Computed values

amorphous Al2O3 surface bearing 7.2 OH groups per nm², reaction O-H* + WOCl4 → O-WOCl3* + HCl, 1.11 nm² cell / r2SCAN+rVV10 (remark: one patch of a glass that a learned potential made; other bonds change too; the slab has a lower form) / dTS(H–Cl) of the bond formed in the reaction: 1.52 Å / dTS(W–O) of the bond formed in the reaction: 1.88 Å / dTS(O–H) of the bond cleaved in the reaction: 1.26 Å / dTS(W–Cl) of the bond cleaved in the reaction: 3.13 Å / lower bound on the magnitude of the imaginary vibrational frequency at the transition state: 663 1/cm / zero-point vibrational energy (ZPVE) correction to the transition-state energy vs separated reactants: -0.08 eV
silanol-terminated SiO2(101) in the α-cristobalite structure, αOH = 4.9 OH/nm² (single silanols only), reaction Al-O-H* + HfCl4 → Al-O-HfCl3* + HCl (next cycle's ligand exchange; following O-H* + AlMe3 → O-AlMe2* + CH4 and then O-AlMe2* + H2O → O-AlMe(OH)* + CH4 and then O-AlMe(OH)* + H2O → O-Al(OH)2* + CH4; the grafted Al is bonded to one O and one OH of the surface), 1.63 nm² cell / r2SCAN+rVV10 / d(H–Cl) at the TS (bond formed): 1.30 Å / d(Hf–O) at the TS (bond formed): 1.95 Å / TS bond length of the O–H bond that is cleaved: 2.00 Å / TS bond length of the Hf–Cl bond that is cleaved: 2.92 Å / lower bound on the imaginary vibrational wavenumber of the transition state: 128 1/cm